DFT results

Ba(SCN)2 (barium thiocyanate) in C2/c, monoclinic, (100) face | r²SCAN | semi-local DFT ionization potential (IP) 6.85 eV | electron affinity χ from a semilocal functional 2.48 eV
Nb5V3S20 in Cm | r²SCAN+rVV10 | maximum on-site magnetic moment 1.52 μB | μ_0M 0.00 T | magnitude of the spin polarisation of the Fermi-level density of states 0.00 % | ferromagnetic stabilization energy relative to the lowest competing magnetic order -5 meV per magnetic atom
ZnHfN2 in P3m1, trigonal | r²SCAN+rVV10 | ΔH_f -1.24 eV per atom
Nb3Ga2 (221) surface in P4/mbm, tetragonal | r²SCAN | γ_surf 2.41 J/m^2
SmSb3Se6 in P21/m | r²SCAN+rVV10 | crystallographic density D_x 5.85 g/cc | ΔE vs. competing phases 8 meV per atom
CaAu3Ga3 in P2_1/m, monoclinic | r²SCAN | ΔH_f -0.46 eV per atom
Cd3Al2Se6 in R3, rhombohedral | r²SCAN+rVV10 | volume 27.1 Å^3/atom
Sr3Bi2O (010) surface in Pbam, orthorhombic, slab: large | the study of adsorption in HSE06+D4 (starting from r²SCAN's structures) (remark: at this coverage) | HSE06+D4 adsorption energy of hydrogen -0.52 eV
Sr3Nb4O12 in Im-3m, (310) surface | r²SCAN | γ_surf 1.31 J/m^2
CaBiO2Cl in P2_1/m, monoclinic | r²SCAN+rVV10 | electron band mass 0.88 mₑ
Ga2SnS in I-42d, tetragonal | r²SCAN | volume 25.0 Å^3/atom
K4P3 in Cmcm | r²SCAN | modulus of rigidity 12 GPa | Young modulus 31 GPa
Mg2RhGe2 in C2/m | r²SCAN | net magnetic moment μ 0.00 μB per atom
Sr7Cu16FeO24 in Cm | r²SCAN+U | volume 13.1 Å^3/atom
K2MoF5 in C2/c, monoclinic | r²SCAN+U | modulus of rigidity 14 GPa | Young modulus 38 GPa
SrLa4Si3O13 in P-3, trigonal | r²SCAN | modulus of rigidity 56 GPa | Young modulus 146 GPa